Simulation summary

At the r²SCAN with HSE06 band edges level, Hᵢ in F5 Li1 Ti1 (C2/c) shows an emission FWHM at 300 K for hole capture in charge state 0 of 0.62 eV.
According to r²SCAN+rVV10 with HSE06 band edges, Se vacancy in SrYAuSe3 (Pnma) (site 4c at 0.24 0.25 0.34) (remark: further charges may be stable) has an emission FWHM at 300 K for hole capture in charge state -2 of 0.35 eV.
According to r²SCAN with HSE06 band edges, vanadium at the cadmium position in Be1 Cd1 S2 (I4̄2d) has an emission FWHM at 300 K for hole capture in charge state 0 of 0.44 eV.
According to hybrid DFT (HSE06), Li_Be in wurtzite BeO (remark: further charges may be stable) has an emission linewidth at 300 K for electron capture by the 0 charge state of 0.89 eV.
According to r²SCAN with HSE06 band edges, Vac_Al in MgAl₂O₄ spinel (Fd3̄m) has an emission linewidth at 300 K for electron capture by the -2 charge state of 0.77 eV.
At the r²SCAN with HSE06 band edges level, Vac_C in rhombohedral B₄C (site 3a at 0 0 0) shows an emission FWHM at 300 K for hole capture in charge state -1 of 0.28 eV.
At the r²SCAN+rVV10 with HSE06 band edges level, V on Hf's site in 1T-HfS2 (P-3m1) shows an emission linewidth at 300 K for electron capture by the 0 charge state of 0.36 eV.
At the r²SCAN with HSE06 band edges level, Vac_N in La1 Mg2 N4 Nb1 (Pmn2₁) (site 4b at 0.22 0.66 0.61) (remark: further charges may be stable) shows an emission linewidth at 300 K for electron capture by the +2 charge state of 0.43 eV.
According to r²SCAN with HSE06 band edges, Li_Sr in Hf1 O3 Sr1 (Pnma) has an emission linewidth at 300 K for electron capture by the 0 charge state of 0.65 eV.
According to r²SCAN+rVV10 with HSE06 band edges, Cs on Na's site in Cs2NaErCl6 (Fm-3m) (remark: further charges may be stable) has an emission linewidth at 300 K for electron capture by the +1 charge state of 0.72 eV.
At the r²SCAN+rVV10 with HSE06 band edges level, Vac_O in C₈H₁₂Br₂O₄ (P2₁/c) (site 4e at 0.12 0.07 0.11) (remark: Its formation energy is below zero at every Fermi level, so either the crystal takes up this defect in bulk, or a competing phase that would limit it isn't listed) shows an emission FWHM at 300 K for hole capture in charge state -1 of 0.79 eV.
At the r²SCAN+rVV10 with HSE06 band edges level, As on S's site in Ba3ThSe5S2 (Imm2) shows an emission linewidth at 300 K for electron capture by the 0 charge state of 0.37 eV.
According to r²SCAN with HSE06 band edges, F_O in Cl1 O3 Se1 Sm1 (Pnma) (site 4c at 0.25 0.25 0.81) (remark: further charges may be stable) has an emission linewidth at 300 K for electron capture by the +1 charge state of 0.86 eV.
At the r²SCAN with HSE06 band edges level, Teᵢ in Ba4 Nb2 O12 Te1 (R3m) (remark: further charges may be stable) shows an emission FWHM at 300 K for hole capture in charge state +5 of 0.83 eV.
At the r²SCAN with HSE06 band edges level, Nᵢ in Bi1 Mg3 N1 (Pm3̄m) shows an emission linewidth at 300 K for electron capture by the 0 charge state of 0.23 eV.
At the r²SCAN+rVV10 with HSE06 band edges level, interstitial Ga in InGaS3 (Cmc21) (remark: further charges may be stable) shows an emission linewidth at 300 K for electron capture by the +2 charge state of 0.33 eV.